Simulation summary

With r2SCAN meta-GGA, we obtain for CaTeO3 [R-3] a lattice thermal conductivity in its best direction at 300 K by the Boltzmann equation in r2SCAN of 2.01 W/(m K). With r2SCAN meta-GGA, we obtain for Hf4GaC2N [P63/mmc] (no spin) a volume of 14.0 Å³ per atom. With phonons at Γ and the response to a field (r2SCAN+rVV10), we obtain for Cd2SiS4 [I-42m] a static permittivity, as AMSET was given it of 8.6 and a polar phonon's effective energy of 26 meV. With r2SCAN meta-GGA, we obtain for ZrFeAl [Amm2] a formation energy of -0.40 eV per atom. With r2SCAN+U, we obtain for a (112)-oriented surface of LiCaP [Pnma] a surface energy of 0.97 J/m². With r2SCAN meta-GGA, we obtain for TaGaAl2 [I4/mmm] a density of 8.09 g/cm³, an energy above competing phases of -18 meV/atom, a cohesive energy of 4.84 eV/atom and a states at Fermi level of 0.13 per eV per atom. With r2SCAN+D4, we obtain for PtRhTe3 [R-3m] a density of 9.56 g/cm³, an energy above competing phases of 35 meV/atom and a states at Fermi level of 0.52 per eV per atom. With r2SCAN meta-GGA, we obtain for LaAsP4 [P21/m] a lattice thermal conductivity along a at 300 K by the Boltzmann equation in r2SCAN of 2.95 W/(m K), a lattice thermal conductivity along b at 300 K by the Boltzmann equation in r2SCAN of 5.55 W/(m K), a lattice thermal conductivity along c at 300 K by the Boltzmann equation in r2SCAN of 4.54 W/(m K), a free path beyond which half of the heat is carried at 300 K by the Boltzmann equation in r2SCAN of 53.2 nm, a mean lattice thermal conductivity with one isotope of each element at 300 K by the Boltzmann equation in r2SCAN of 4.20 W/(m K) and a share of the heat-carrying phonons' scattering that is by four-phonon collisions at 300 K by the Boltzmann equation in r2SCAN of 5.1 %. Calculations on NaHf3N4 [P63/mmc] with DFT (PBEsol) yield a shear modulus of 97 GPa and a Young's modulus of 244 GPa. With r2SCAN meta-GGA, we obtain for Pd2AgBi [Fm-3m] a formation energy of -0.19 eV per atom. Calculations on ThCu2As2 [Pnma] with r2SCAN meta-GGA yield a density of 9.00 g/cm³, an energy above competing phases of -11 meV/atom, a cohesive energy of 4.66 eV/atom and a states at Fermi level of 0.08 per eV per atom. Calculations on Y6In3O2 [I4/mmm] with r2SCAN meta-GGA yield a phonon-limited resistivity at 300 K along the best direction in r2SCAN, with any correction for spin-orbit coupling of 52.57 μΩ cm. With r2SCAN+D4, we obtain for RhSbS [P213] a formation energy of -0.70 eV per atom. Calculations on AlSiCN [P3m1] with Slack's formula on r2SCAN's elastic constants yield a lattice thermal conductivity at 300 K by Slack's formula of 126.9 W/(m K). Calculations on Ca5Te4Se [I-4m2] with HSEsol, of the electrons alone, at long wavelengths yield a birefringence of 0.041 and a refractive index of 2.175. Calculations on PdSe [P42/mmc] with r2SCAN meta-GGA yield a magnetic moment of 0.00 μB per atom. Calculations on Ag2HgSnTe4 [I-4] (temperature: 300) with r2SCAN+rVV10 (remark: without scattering by electrons) yield a lattice thermal conductivity in its best direction at 300 K by the Boltzmann equation in r2SCAN of 0.62 W/(m K), a mean lattice thermal conductivity with one isotope of each element at 300 K by the Boltzmann equation in r2SCAN of 0.59 W/(m K), a lattice thermal conductivity along a at 300 K by the Boltzmann equation in r2SCAN of 0.62 W/(m K), a lattice thermal conductivity along b at 300 K by the Boltzmann equation in r2SCAN of 0.62 W/(m K) and a lattice thermal conductivity along c at 300 K by the Boltzmann equation in r2SCAN of 0.53 W/(m K). Calculations on Na2VS2F [P-3m1] with r2SCAN+rVV10 yield a free path beyond which half of the heat is carried at 300 K by the Boltzmann equation in r2SCAN of 8.1 nm, a share of the heat-carrying phonons' scattering that is by four-phonon collisions at 300 K by the Boltzmann equation in r2SCAN of 16.9 % and a rise in the lattice thermal conductivity in r2SCAN with dispersion forces at 300 K with one isotope of each element of 0.36 %. Calculations on Ca2CoSi2O7 [P-421m] with HSE06, on the structure from r2SCAN+U yield an electronic permittivity of 2.83. With r2SCAN meta-GGA, we obtain for Sn3WO6 [R-3] a density of 7.13 g/cm³, an energy above competing phases of 125 meV/atom and a cohesive energy of 5.13 eV/atom. With Boltzmann equation in r2SCAN+rVV10, we obtain for Cu2CdSnTe2Se2 [Fmm2] (remark: without scattering by electrons) a ratio of the best direction's lattice thermal conductivity to the worst's at 300 K by the Boltzmann equation in r2SCAN of 1.28, a lattice thermal conductivity in its worst direction at 300 K by the Boltzmann equation in r2SCAN of 3.47 W/(m K), a mean lattice thermal conductivity at 300 K by the Boltzmann equation in r2SCAN of 4.04 W/(m K) and a mean lattice thermal conductivity in r2SCAN with dispersion forces at 300 K in grains of 20 nm of 1.16 W/(m K). Calculations on Mg2CdTe3 [Cc] (gap: HSE06, wavelength: 589, thickness: 30) with r2SCAN with independent particles and HSE06's gap yield a spread of the onset of absorption between polarisations of 0.03 eV, an absorption coefficient at 589 nm of 0.00 per μm, a limiting solar efficiency of a film 30 nm thick of 2.06 % and an electronic permittivity by independent particles of 5.70. With HSE06 hybrid DFT, we obtain for MgCd2Se3 [Imm2] a calculated least direct gap of 2.17 eV. With a fit to the RPA's screening (on r2SCAN's bands), we obtain for CaNb2O6 [Pbcn] an inverse range of the screening of 1.41 Å⁻¹. With r2SCAN meta-GGA, we obtain for Mg4NiBi [C2/c] a magnetic moment of 0.00 μB per atom. With r2SCAN, with independent particles, we obtain for Ba6IrO2 [C2/m] (gap: HSE06, wavelength: 365, period: 100, width: 30, height: 150) a film's refractive index n at 365 nm of 1.85 and a film's extinction coefficient k at 365 nm of 1.55. Calculations on Cu2HgSiSe2S2 [C2] with r2SCAN meta-GGA yield a density of 5.77 g/cm³, an energy above competing phases of 21 meV/atom and a cohesive energy of 3.41 eV/atom. Calculations on InTi3N2 [P63/mmc] with r2SCAN meta-GGA yield a density of 6.25 g/cm³, an energy above competing phases of 19 meV/atom, a cohesive energy of 5.78 eV/atom and a states at Fermi level of 0.54 per eV per atom. With evGW0, we obtain for Mg3TeSe2 [Cmc21] a calculated band gap of 4.45 eV. Calculations on Na3TlFe2O6 [C2/m] with r2SCAN+U yield a formation energy of -1.59 eV per atom. With r2SCAN+rVV10, we obtain for SnSbTe3 [R3m] a formation energy of -0.17 eV per atom. With r2SCAN meta-GGA, we obtain for Heusler Ru2CrGe a depth of absorption at 30.4 nm by TDDFT of 20.4 nm, a depth of absorption at 58.4 nm by TDDFT of 6.3 nm, a reflectance at 30.4 nm by TDDFT of 0.70 % and a reflectance at 58.4 nm by TDDFT of 19.8 %.